Calculated properties

Sr2NaO2I [R-3m] (on the lattice of Sr2AgO2I) was studied in GW (G₀W₀@r²SCAN), where its calculated electronic band gap equals 3.34 eV.
Co7Hf [P-6m2, hexagonal] was studied in HSE06 hybrid DFT (remark: doubtful: it relaxed to a cell whose proportions differ from the given one's by over 8%), where its V/N equals 12.9 Å³/atom.